DFT results

HfWVC<sub>3</sub> (#164), ordered, space group P-3m1, 33% unlike pairs
functional: PBE
density of states within about 0.4 eV of the Fermi level: 0.465 states/eV per atom
highest zone-centre vibration of the computed cell: 679.0 cm⁻¹
energy relative to the P3m1 order: 4.798 meV/atom

Ba<sub>2</sub>ZrSnO<sub>6</sub> (#123)
functional: rigid-ion Morse (force field)
volume: 14.4 Å³/atom

HfSSe (#187), at 1 gigapascals
functional: optB88-vdW
calculated band gap: 0.00 eV

GeSiCSn (P3m1)
functional: PBEsol
formation energy: 0.41 eV/atom

Mg<sub>2</sub>Cd<sub>3</sub>Te<sub>5</sub> (#44)
functional: PBEsol
volume: 33.6 Å³/atom

TaW<sub>2</sub>CN<sub>2</sub> (#38)
functional: MACE-MPA-0 (machine-learned potential)
volume: 10.3 Å³/atom

WMoS<sub>4</sub>, ultrathin sheet
functional: HSE06@PBE
electron affinity: 3.74 eV

Ge<sub>2</sub>Au<sub>2</sub>Te<sub>5</sub> (#164), ordered, space group P-3m1, 29% unlike pairs
functional: r2SCAN
density of states within about 0.4 eV of the Fermi level: 0.403 states/eV per atom